First-principles data

We ran r2SCAN+D4 on Cl6 O4 S3 (#5) and found that its strongest Raman line above 50 cm⁻¹ is 511 cm⁻¹, its scattering efficiency of the strongest Raman line above 50 cm⁻¹ is 778.7 10⁻⁹ per cm and steradian, its scattering efficiency of all the Raman lines above 50 cm⁻¹, longitudinal ones aside is 6202.6 10⁻⁹ per cm and steradian, its share of the strongest Raman line in the area of all above 50 cm⁻¹, longitudinal ones aside is 13 % and its highest vibration at Γ, without the longitudinal shift is 1161 cm⁻¹.